First-principles data

Task: estimate the the Bethe-Salpeter equation (on r²SCAN's bands) result for Cs2UO4 (space group I4/mmm).
Answer: Eb^BSE (lowest singlet exciton) 1.227 eV, splitting between the lowest singlet and the lowest bright exciton 776 meV, total oscillator strength per unit volume of the lowest-energy bright exciton 1.83 per nm³, lowest bright exciton oscillator strength for optimally polarised light 2.7 per nm³ and E(S1) − E(T1) 565.7 meV

Q: What does the Bethe-Salpeter equation (on r²SCAN's bands) give for S4O11 (space group P1, no. 1) (gap: G0W0)?
A: The Eb^BSE (lowest singlet exciton) is 2.954 eV, the splitting between the lowest singlet and the lowest bright exciton is 0.000 meV, the total oscillator strength per unit volume of the lowest-energy bright exciton is 0.70 per nm³, the lowest bright exciton oscillator strength for optimally polarised light is 2.1 per nm³ and the E(S1) − E(T1) is 1095.0 meV.

Q: What does the Bethe-Salpeter equation (on r²SCAN's bands) give for Cu3CsO2 (space group P-3m1, no. 164)?
A: The Eb^BSE (lowest singlet exciton) is 0.489 eV, the splitting between the lowest singlet and the lowest bright exciton is 123 meV, the total oscillator strength per unit volume of the lowest-energy bright exciton is 2.08 per nm³, the lowest bright exciton oscillator strength for optimally polarised light is 3.1 per nm³ and the E(S1) − E(T1) is 252.8 meV.

Task: estimate the the Bethe-Salpeter equation (on r²SCAN's bands) result for Li6NCl3 (space group I4/m, no. 87).
Answer: Eb^BSE (lowest singlet exciton) 0.674 eV, splitting between the lowest singlet and the lowest bright exciton 0.000 meV, total oscillator strength per unit volume of the lowest-energy bright exciton 0.58 per nm³ and E(S1) − E(T1) 125.7 meV

Q: What does the Bethe-Salpeter equation (on r²SCAN's bands) give for GaSnO4B (space group Pmc21, no. 26) (gap: G0W0)?
A: The Eb^BSE (lowest singlet exciton) is 0.653 eV, the splitting between the lowest singlet and the lowest bright exciton is 215 meV, the energy of the first non-dark singlet exciton relative to the lowest singlet is 199 meV, the total oscillator strength per unit volume of the lowest-energy bright exciton is 3.63 per nm³, the lowest bright exciton oscillator strength for optimally polarised light is 10.9 per nm³ and the E(S1) − E(T1) is 549.1 meV.

Q: What does the Bethe-Salpeter equation (on r²SCAN's bands) give for BeLiNaF4 (space group Pnma, no. 62) (gap: G0W0)?
A: The Eb^BSE (lowest singlet exciton) is 2.136 eV, the splitting between the lowest singlet and the lowest bright exciton is 139 meV, the energy of the first non-dark singlet exciton relative to the lowest singlet is 139 meV, the total oscillator strength per unit volume of the lowest-energy bright exciton is 1.14 per nm³, the lowest bright exciton oscillator strength for optimally polarised light is 3.4 per nm³ and the E(S1) − E(T1) is 211.1 meV.

Q: What does the Bethe-Salpeter equation (on r²SCAN's bands) give for AlOBr (space group Pmmn)?
A: The Eb^BSE (lowest singlet exciton) is 0.923 eV, the splitting between the lowest singlet and the lowest bright exciton is 479 meV, the total oscillator strength per unit volume of the lowest-energy bright exciton is 2.73 per nm³ and the E(S1) − E(T1) is 158.4 meV.

Task: estimate the the Bethe-Salpeter equation (on r²SCAN's bands) result for Ba2(O2)F2 (space group C2/m) (gap: HSE06).
Answer: Eb^BSE (lowest singlet exciton) 1.299 eV and E(S1) − E(T1) 991.8 meV